First-principles data

ordered Sn0.4Ge0.2Si0.4 (C2/m, #12), aluminum-on-germanium substitution, substitution level 1/6 by HISS => density of states N(E) averaged over approximately E_F ± 0.4 eV 0.087 states/eV per atom
MgZrCo4 (F-43m) by GGA-PBEsol => density of states N(E) averaged over approximately E_F ± 0.4 eV 1.212 states/eV per atom, spin polarisation in the vicinity of the Fermi level -42.66 %, largest local magnetic moment (spin contribution) 0.888 μ_B
MgNi3 (C2/m, #12), indium-on-magnesium substitution (20-fold site), substitution level 1/9 by SevenNet-l3i5 (machine-learned potential) => substitution energy E_sub 0.29 eV
Pt2Pd (I4/mmm, #139), nickel-on-platinum substitution, substitution level 1/18 by SCAN+rVV10 (remark: doubtful: the run may have ended in a false, metastable or unconverged electronic or spin state) => density of states N(E) averaged over approximately E_F ± 0.4 eV 1.503 states/eV per atom, net spin magnetisation per cell 0.036 μ_B, largest local magnetic moment (spin contribution) 0.002 μ_B
V3W3N4 (P4mm, #99) by MS-B86bl (remark: doubtful: it includes the strain energy of another functional's geometry) => ΔE_f -0.51 eV atom⁻¹
Fe5Pt3Pd2 (P4/mmm, #123), (110) facet, 7.6 Å thick film by r²SCAN => E_vac − E_F 4.71 eV
YSc3Al2N6 (P2/m), neutral Y-on-Sc antisite (site 2 of 2), 24-atom cell, from the pure elements by PET-OMat-S (machine-learned potential) => defect formation enthalpy ΔH_f 0.57 eV
SrLa3Al8 (Cm, #8), neutral lanthanum interstitial, supercell of 36 atoms by HSE => density of states N(E) averaged over approximately E_F ± 0.4 eV 0.414 states/eV per atom